{"compound": "clean (110) surface of tungsten", "system": "HfCl4 adsorbed on a full inhibitor layer of (dimethylamino)trimethylsilane (bound by SiMe3(NMe2) → SiC5H14N* + ½ H2; 2.0 per nm²), A = 1.48 nm² per cell", "method": "r²SCAN+rVV10", "remark": "it binds more strongly between the inhibitors", "shortest Hf–H distance between the molecule and an inhibitor (Hf in the molecule, H in the inhibitor) [Å]": 3.19, "z(Hf, precursor) − z(top heavy atom, undisturbed layer) [Å]": 1.9, "q_Bader of the adsorbed molecule [e]": -0.05}
{"compound": "a free-standing (010) film of 2 cation layers cut from polar orthorhombic (Pca21) Hf0.5Zr0.5O2", "system": "polar axis c, Hf and Zr in alternate planes, with 2 × (O replaced by 2 F) on each face per 27 Å² cell", "method": "HSE06 on r²SCAN+rVV10 geometries", "remark": "not checked against measurements; it may have no barrier to the lower form; only metastable; the k-mesh can miss a band edge", "electron affinity from the bulk CBM, averaged over both surfaces [eV]": 5.15}
{"compound": "gas-phase reaction MoO2HI → MoO2 + HI", "method": "ωB97M-V//PBE0-D3(BJ)", "remark": "not checked against measurements", "ΔrH(298 K) [kJ/mol]": 295.6, "reaction free energy at 298 K and 1 bar [kJ/mol]": 251, "reaction free energy at 500 K and 1 bar [kJ/mol]": 222, "reaction free energy at 700 K and 1 bar [kJ/mol]": 192}
{"compound": "splitting of surface-bound SiH3N(CH3)2 into adsorbed SiH2N(CH3)2 and one hydrogen adatom on the silicon-terminated (112) face of tetragonal MoSi2 precovered with 12.1 oxygen atoms per square nanometer", "system": "in-plane cell area 1.24 nm²", "method": "harmonic transition-state theory on RPBE//rev-vdW-DF2", "remark": "the layer has a lower arrangement that the search missed; the surface itself rearranges; may include a further rebuilding of the surface; any barrier to entering the layer is left out; may be too fast, as any rise to the separated fragments isn't counted", "log10 of the reactive sticking coefficient at 300 °C, neglecting site blocking by the layer": -13.5}
{"compound": "substrate-free TiO2 film (tetragonal rutile, P42/mnm) with (100) orientation and 6 layers of cations", "system": "2×2 in-plane cell, uptake of 3 H2O per face per 54 Å²", "method": "r²SCAN on r²SCAN+rVV10 geometries", "remark": "not checked against measurements; these methods wrongly put other TiO2 phases below rutile", "energy relative to bulk rutile (P42/mnm) and isolated H2O at 0 K [meV per cation]": -13.5}
{"compound": "S at the Σ17 (410)[001] symmetric tilt grain boundary in fcc Cu", "system": "substitutional at Cu site, 3.79 solute atoms/nm²", "method": "r²SCAN", "shortest sulfur-copper distance [Å]": 2.29, "Bader charge of the S solute [e]": -0.79, "normal expansion relative to the clean grain boundary [Å]": 0.05}
{"compound": "the aqueous cleavage of the Si-N bond of Si(NH2)3-NHSi(OH)3 (a cluster model of silicon nitride) by HF", "system": "3 further explicit waters, etchant at 1 mol/L, associative path", "method": "ωB97M-V/C-PCM//B3LYP-D4", "remark": "this method missed its lab check", "reactant-complex free energy at 25 °C, referenced to the free reactants [kJ/mol]": -6.6, "ΔG of TS1 for Si-F bond formation at 25 °C with respect to the separate reactants [kJ/mol]": 8.3, "relative Gibbs energy of intermediate 1 (adduct, 25 °C, separated reactants = 0) [kJ/mol]": -45.4, "ΔG‡(TS2, H transfer) measured from the separated reactants at 25 °C [kJ/mol]": -6.0, "G(INT2, adduct) − G(separated reactants) at 25 °C [kJ/mol]": -23.9, "Gibbs free energy change at 25 °C from the isolated reactants to the third transition state (transfer of hydrogen) [kJ/mol]": -5.7}
{"compound": "WOCl4", "space_group": "I4", "method": "optB88-vdW//rev-vdW-DF2", "remark": "not checked against measurements; has imaginary modes", "ΔH_f(298 K), harmonic, vs. W(s), O2(g, 1 bar) and Cl2(g, 1 bar) [eV per atom]": -1.432}
{"compound": "Be-Ti co-doped wurtzite AlN with 8.33% Be and 8.33% Ti on the cation sites", "system": "σ = 0, single SQS configuration, Al40Be4Ti4N48", "method": "GGA-PBEsol", "clamped static relative permittivity perpendicular to the c axis": 9.40, "clamped static relative permittivity along the c axis": 12.29}
{"compound": "In-Ga-Zn oxide (amorphous, 2:1:1 metal atomic ratio)", "system": "O atom (neighbours Zn at 1.99 Å (which has 4 O), In at 2.07 Å (5 O), In at 2.24 Å (6 O); 2.63 Å from the defect) at interstitial H (charge -1; as H on metal; nearest metals In at 1.7 Å, In at 2.1 Å, Zn at 2.5 Å, In at 3.2 Å and In at 3.4 Å)", "method": "r²SCAN", "remark": "not checked against measurements; a learned potential made the glass; usually not the lowest form at this charge; includes a lasting rearrangement of the glass; without the cell's charged background, about 0.2 eV higher per unit of positive charge; with the core hole its sign may differ", "ΔE_B(O 1s, initial state) with respect to the pristine-film O average [eV]": -0.71, "initial-state O 1s core-level binding energy shift relative to the same atom in the defect-free structure [eV]": -0.74}
{"compound": "H-covered silicon (001) surface with 2×1 periodicity, apart from the reaction site, containing one subsurface C atom just under the reaction site", "system": "reaction Cl* + H* → HCl(g) (recombinative desorption) at neighbouring atoms of two dimers in one row (Si-Cl and Si-H), A = 2.36 nm² per surface cell", "method": "HSE06-D3(BJ)//r²SCAN+rVV10 with a ωB97M-V cluster correction", "remark": "r2SCAN+rVV10 missed its lab check on barriers; the saddle may be that of another motion", "E_a [eV]": 3.33}
{"compound": "rutile TiO2 with 5 Sn for Ti in 8 formula units", "system": "one quasi-random cell, stress-free", "method": "LDA", "remark": "not checked against measurements", "E_form from 0.375 rutile-type TiO2 + 0.625 rutile-type SnO2 [meV per formula unit]": 88.2}